With r²SCAN+rVV10, we obtain for the reaction AsH2C(CH3)3(g) + Cl* → AsHC(CH3)3* + HCl(g) (exchange with a surface group; the molecule's H atom bonds to the surface group's Cl atom, and the rest of the molecule stays on the surface) at a surface Ga atom on otherwise adsorbate-free GaAs(110) surface (co-adsorbed H on an adjacent As, slab supercell with 1.35 nm² surface area per side) a zero-point correction to the adsorption energy before reaction of 0.02 eV and a zero-point correction to the reaction energy (from the separated reactants to the separated products) of -0.06 eV. With RPBE//rev-vdW-DF2, we obtain for CH3CHOH on Cp-precovered Ru(0001) (1.9 Cp/nm²) (surface cell area 1.59 nm²) (remark: the same calculation in rev-vdW-DF2 missed its lab check on clean surfaces) a formation energy (against CH4(g), H2O(g) and H2(g)) of 2.79 eV. With HSE06-D3(BJ)//r²SCAN+rVV10 with a CCSD(T) cluster correction, we obtain for the etch step (*Ge)SiH3 + HF(g) + H2O(g) → *GeH + H2O(g) + SiH3F(g) (HF breaking the last Si-Ge back bond, with H2O as the proton's relay) on Ge(111) with a monolayer of H (one on each outermost Ge atom) (1.25 nm² surface cell) (remark: r2SCAN+rVV10 missed its lab check on barriers) an activation barrier (from the adsorbed state) of 1.20 eV, a transition-state energy (relative to the separated reactants) of 0.61 eV and a reverse barrier (from the adsorbed products) of 1.84 eV. With HSE06 on r²SCAN geometries, we obtain for an O atom (bonded to 4 Zn; 3.65 Å from the defect) at interstitial H (charge +1; as a hydroxyl; nearest metals Zn at 2.5 Å, Zn at 2.6 Å, Zn at 2.6 Å, Zn at 2.7 Å and Zn at 2.7 Å) in amorphous ternary oxide containing gallium and zinc in a mole ratio of 1 to 5 (remark: such values missed their lab check; a learned potential made the glass; includes a lasting rearrangement of the glass) a quadrupole coupling C_Q of ¹⁷O of -2.41 MHz. Calculations on an In atom (bonded to 6 O; 3.74 Å from the defect) at interstitial H (charge -1; as H on metal; nearest metals In at 1.8 Å, Ga at 2.1 Å, In at 2.7 Å, In at 2.9 Å and In at 3.3 Å) in amorphous ternary oxide containing indium and gallium in a mole ratio of 3 to 1 with HSE06 on r²SCAN geometries (remark: such values missed their lab check, which had only other elements; a learned potential made the glass; usually not the lowest form at this charge; the sign means little, as η is near 1) yield a quadrupole coupling C_Q of ¹¹⁵In of -120 MHz. With transition-state theory on r²SCAN+rVV10, we obtain for the reaction O-AlMe(OiPr)* + H2O → O-Al(OH)(OiPr)* + CH4 (co-reactant's ligand exchange; following O-H* + AlMe2(OiPr) → O-AlMe(OiPr)* + CH4; the grafted Al is bonded to one O and one OH of the surface) on hydroxyl-terminated hexagonal La2O3(0001) with a surface OH density of 10.0 nm⁻² (1.20 nm² surface cell) (remark: this method missed its lab check on barriers) a log10 of the rate constant of crossing the barrier in s⁻¹ (from the adsorbed state, 300 °C) of 3.4 and a log10 of the rate constant of crossing the barrier in s⁻¹ (from the adsorbed state, 400 °C) of 4.7. With harmonic transition-state theory on rev-vdW-DF2, we obtain for the reaction Al(C2H5)3* → Al(C2H5)2* + C2H5* on the Al/Ni termination of NiAl(110) precovered by iPr-amd at 1.2 per nm² (1.64 nm² cell, iPr-amd: N,N'-diisopropylacetamidinate) (remark: this method missed its lab check on clean surfaces' barriers; an earlier saddle may be higher; may be too fast, as any rise to the separated fragments isn't counted) a log10 of the reaction probability per collision from the gas (300 °C, if the layer doesn't block it) of -4.6. With r²SCAN+rVV10, we obtain for one Ti atom on free-standing pristine monolayer 1H-MoSe2 (remark: not checked against measurements; the saddle is unconfirmed; a trap on the path costs more to leave; the highest hop lies on one face, not in the crossing; assumes that the spin changes freely) a barrier to pass through the sheet from where it lands of 0.57 eV. Calculations on an O atom (bonded to 3 In and 1 Ga; 2.79 Å from the defect) at an O vacancy holding two H (charge 0; as two H on metals; the missing O was bonded to 2 In and 1 Ga; nearest metals Ga at 1.9 Å, In at 2.0 Å, In at 2.1 Å, In at 3.4 Å and In at 3.8 Å) in amorphous ternary oxide containing indium and gallium in a mole ratio of 2 to 1 with r2SCAN (remark: not checked against measurements; a learned potential made the glass; the structure isn't a minimum in HSE06; includes a lasting rearrangement of the glass; with the core hole its sign may differ) yield an initial-state O 1s binding-energy shift (relative to its element's mean in the defect-free film) of 0.12 eV and an initial-state O 1s binding-energy shift (relative to the same atom without the defect) of 0.15 eV. Calculations on the reaction Si-CH3 + H2S → Si-SH + CH4 of one molecule with one Si-CH3 bond in Si22C22O33H66 model of organosilicate glass (SiCOH) with a methyl-to-silicon ratio of 1 (one bond chosen as typical, d = 1.84 Å, attacked Si: O 1.63/1.63/1.63 Å, C 1.84 Å, leaving C: 3 H + 1 Si, at 111/111/111° to the bond) with transition-state theory on r²SCAN+rVV10 (remark: not checked against measurements; the glass is a bond-switching model; may be several orders of magnitude too high; no tunnelling or back reaction) yield a log10 of the rate constant in s⁻¹ (once the molecule is beside the bond, 25 °C) of -29.0 and a log10 of the rate per bond in s⁻¹ (in equilibrium with the gas at 1 bar, 25 °C) of -35.9. With r²SCAN+rVV10//rev-vdW-DF2, we obtain for the decomposition of adsorbed Mo(CH2CHCH2)4 to adsorbed Mo(CH2CHCH2)3 and CH2CHCH2 over the molybdenum (110) surface with 2.9 preadsorbed CH2CHCH2 per square nanometer (surface cell area 1.75 nm²) (remark: the same calculation in rev-vdW-DF2 missed its lab check on clean surfaces' barriers; the layer rearranges into a higher form than its reference, and a lower one may exist; the search may have missed a lower arrangement of the layer; any barrier to entering the layer is left out; no saddle, and the path may rise further) an energy of the proposed path's top relative to the gas-phase reactant of -0.94 eV. With PBEsol on r²SCAN geometries, we obtain for platinum diffusing by the vacancy mechanism in TiSi (titanium monosilicide) (space group Pnma) (replacing titanium, paired with a titanium vacancy, with b < c < a) (remark: the same calculation in r2SCAN missed its lab check) an activation energy of diffusion at a fixed vacancy concentration of 2.78 eV. With r²SCAN ΔSCF on r²SCAN+rVV10 geometries, we obtain for a C atom (in C6H16NSi; bonded to 3 H and C; one of 4 alike) of the adsorbed product of the step SiH3* → SiH2* + H* (earlier: SiH3(NiPr2) dissociates at its bond to NiPr2) on bare α-Al2O3(0001) (coverage 0.73 per nm²) (remark: not checked against measurements; the product may have lower forms) a core-level C 1s binding-energy shift (relative to C bonded to 3 H and C in gaseous SiH3(NiPr2)) of -1.20 eV, an initial-state part of the C 1s shift (relative to C bonded to 3 H and C in gaseous SiH3(NiPr2)) of -0.30 eV and a final-state (screening) part of the C 1s shift (relative to C bonded to 3 H and C in gaseous SiH3(NiPr2)) of -0.90 eV. Calculations on the etch step (*NH)2(*O)SiF + HF(g) + NH3(g) → (*NH)2SiF2 + *OH + NH3(g) (HF breaking the Si-O back bond, with NH3 as the proton's relay) on amorphous Si2N2O surface bearing 1.7 NH2 groups, 3.4 OH groups and 3.4 NH groups per square nanometer (Si site with initial bond lengths Si–F 1.59 Å, Si–O 1.64 Å, Si–N 1.69 and 1.71 Å, 1.64 Å bond cleaved, 1.18 nm² cell) with HSE06-D3(BJ)//r²SCAN+rVV10 (remark: not checked against measurements; its edge-sharing tetrahedra may be unusually reactive; one patch of a glass that a learned potential made; one site of one small amorphous model; the surface is metastable, as it has a lower form) yield a reaction energy (from the separated reactants to the separated products) of -0.70 eV, a reaction energy (from the separated reactants to the adsorbed products, before desorption) of -1.01 eV and a desorption energy of the gaseous product of 0.30 eV. With LAK on r²SCAN geometries, we obtain for an O atom (bonded to 3 In and 1 Zn; 3.32 Å from the defect) at an O vacancy (charge 0; the missing O was bonded to 2 In and 2 Zn; nearest metals Zn at 1.5 Å, In at 1.9 Å, In at 2.0 Å, Zn at 2.9 Å and Zn at 3.5 Å) in amorphous In-Ga-Zn oxide (In:Ga:Zn = 5:1:3) (remark: such values missed their lab check; a learned potential made the glass; the structure isn't a minimum in HSE06) a quadrupole coupling C_Q of ¹⁷O of -1.23 MHz. Calculations on V_Ge near the interface of SiO2 on strain-relaxed Si0.25Ge0.75(001) (interface 2, 6.1 Å on the Si0.25Ge0.75 side, 3 Ge + 1 Si coordination at the site, EF = EV of Si0.25Ge0.75, vs. Ge) with r2SCAN (remark: one site in one model; a nearby site is lower; a lower state of another sort isn't counted; not checked against measurements) yield a formation energy (charge -2) of 3.78 eV. With LDA on r²SCAN+rVV10 geometries, we obtain for a thin-film GaN(0001) capacitor (wurtzite phase, SrO-terminated SrNbO3(001) electrodes, short-circuited) (cubic-phase perovskite SrNbO3 strained onto a film of 8 cation planes, atomically abrupt contacts, single-domain state) (remark: not checked against measurements; an electrode reconstructed; carriers spilled into the film in r2SCAN+rVV10, so barriers and fields reflect a pinned band edge, not the interface) an out-of-plane electric field in the film (negative if it opposes the polarization) of -13.9 MV/cm. With r²SCAN on r²SCAN+rVV10 geometries, we obtain for a surface Zr atom (bonded to 7 O, and to O of the adsorbate; 1.4 Å below the adsorbate-free surface's top heavy atom) beside reacted SiMe3(OMe) (split into C3H9Si (on O) and CH3O (on Zr)) on bare monoclinic ZrO2(-111) (coverage 0.75 per nm²) (remark: other products may be lower) a Bader charge of Zr (ground state) of 2.63 e and a Bader charge of Zr (with the core hole, counting its charge) of 2.67 e. With LAK on r²SCAN geometries, we obtain for F-43m GaSb containing 5.5×10²⁰ cm⁻³ of Bi_Sb defects (3.12% of Sb sites) (periodic dopant array, charge state q = 0, cell fixed to the undoped r2SCAN+rVV10 lattice, no SOC) (remark: not checked against measurements) a calculated band gap of the undoped host of 0.762 eV and a calculated gap between the doped cell's filled and empty bands (at the sampled k-points) of 0.693 eV. With r²SCAN with half a core hole, we obtain for an O atom (neighbours Ga at 1.85 Å (which has 4 O), Ga at 1.85 Å (4 O), Zn at 2.02 Å (4 O)) in amorphous ternary oxide containing gallium and zinc in a mole ratio of 2 to 1 (sample 4, generated by quenching, no defect introduced, smeared by 1 eV, energy axis anchored to the peak position measured for ZnO) (remark: such values missed their lab check; a learned potential made the glass) an onset of the O K-edge absorption (where the cross-section reaches 0.25 Mb) of 532.28 eV, a centroid of the O K-edge absorption (over 528 to 548 eV) of 539.20 eV, a peak energy of the O K-edge absorption (1st of 3 peaks) of 534.3 eV, a peak energy of the O K-edge absorption (2nd of 3 peaks) of 539.1 eV and a peak energy of the O K-edge absorption (3rd of 3 peaks) of 546.0 eV. With rev-vdW-DF2, we obtain for CH3CH2OH* → CH3CHOH* + H* on Cp-precovered Ir(111) (1.9 Cp/nm²) (surface cell area 1.61 nm²) (remark: this method missed its lab check on clean surfaces' barriers; the layer has a lower arrangement that the search missed; any barrier to entering the layer is left out) an energy of the transition state relative to the gas-phase reactant of 0.02 eV. Calculations on interfacial Ga in the Cu(111)/N-TiN(111) coincidence interface (N-terminated TiN) (solute at the most open of the Cu sites, 0.66 nm² of interface per solute, matching 4:3 surface unit cells, rotated 30°, TiN at -2.4% and -2.4% strain) with r2SCAN (remark: not checked against measurements; an idealized interface, with no sites tried inside the TiN) yield a segregation energy from a substitutional site in bulk Cu (negative if bound) of 0.04 eV. With HSE06, we obtain for the (Ge_Si + V_O) complex in alpha-quartz silicon(IV) oxide (total spin moment of 0 μB in the 0 charge state and 1 μB in the -1 charge state) (remark: the same atoms are lower as another defect; such energies were too low in their lab check) a vertical photoionization energy (electron release from charge -1) of 2.88 eV and a vertical emission energy if radiative (hole capture at charge -1) of 4.94 eV. Calculations on a near-interface Si dangling bond with two Si and one Ge back-bonds at SiO2 on Si-strained Si0.5Ge0.5(001) (0.8 Å into the Si0.5Ge0.5 from interface 2, total charge 0, reaction: Si• + NH3 → Si-NH2 + H) with r²SCAN+rVV10 (remark: one path at one site in one model; the bonds that change differ from those named; the released atom ends up bonded, not free; not checked against measurements) yield a reverse barrier of 0.86 eV.